First-principles data

r2SCAN+rVV10 run on AlEt3 adsorbed on amorphous HfO2 with 6.7 F per nm², coverage 0.84 per nm², intact (remark: one small patch, and a learned potential made the glass; the surface is metastable, as it has a lower form) finished: shortest C(adsorbate)-Hf(surface) bond length = 2.68 angstrom, shortest Al(adsorbate)-O(surface) bond length = 1.89 angstrom, largest Δr(Al–C) upon adsorption = 0.090 angstrom